Computed values

Formula	Case	Method	Remark	ΔBE(Ta 4f7/2) vs. the substrate peak [eV]	Ta 4f7/2 CLS in the initial-state approximation, relative to the substrate peak [eV]	Ta 4f7/2 XPS shift due to final-state effects, measured from the substrate's own peak [eV]
distorted, bare (100) slab of cubic TaN	surface Ta atom (bonded to 5 N, and to S of the adsorbate; 0.6 Å below the adsorbate-free surface's top heavy atom) beside intact adsorbed EtSH, θ = 0.65 nm⁻²	r²SCAN ΔSCF on r²SCAN+rVV10 geometries	its lab check passed, but had no case like this; the thin slab distorts; the surface is metastable, as it has a lower form; the slab is probably too thin, so it may be 0.4 eV off	-0.13	-0.23	0.10